Cs2Ca2BiAs [P4mm] | r2SCAN+rVV10 | energy separation ΔE to the next valence band: 0.00 eV
aramayoite (Ag3BiSb2S6) | r²SCAN | energy separation ΔE to the next valence band: 0.34 eV
Rb2HfSb2O6 [C2/m] | r2SCAN+rVV10 | energy separation ΔE to the next valence band: 0.60 eV
RbSbB2O6 [Cc] | r²SCAN | energy separation ΔE to the next valence band: 0.22 eV
LiC3O3N3H3Cl [R3m] | r2SCAN+rVV10 | energy separation ΔE to the next valence band: 0.06 eV
RbBeInF4 [P21/m] | r²SCAN | energy separation ΔE to the next valence band: 1.89 eV
C12H12N2 [P-1] | r2SCAN+rVV10 | energy separation ΔE to the next valence band: 0.00 eV
tantalum oxide nitride (TaON) [C2/m] | r²SCAN | energy separation ΔE to the next valence band: 0.31 eV
CsLiHfSe3 [P21/m] | r2SCAN+rVV10 | energy separation ΔE to the next valence band: 0.00 eV
Ra3PbS4 [Pmmm] | r2SCAN+rVV10 | energy separation ΔE to the next valence band: 0.19 eV
Cs2TlGaF6 [Fm-3m] | r²SCAN | energy separation ΔE to the next valence band: 1.58 eV
C8H4N8Tl2 [C2/c] | r2SCAN+rVV10 | energy separation ΔE to the next valence band: 0.00 eV
Rb2KNaBr4 [P2/m] | r2SCAN+rVV10 | energy separation ΔE to the next valence band: 0.00 eV
PbSnWO6 [P-31c] | r²SCAN | energy separation ΔE to the next valence band: 1.17 eV
Cs5AuPoO2 [P4/mmm] | r2SCAN+rVV10 | energy separation ΔE to the next valence band: 0.00 eV
AuAsP2O8 [C2/m] | r²SCAN | energy separation ΔE to the next valence band: 0.09 eV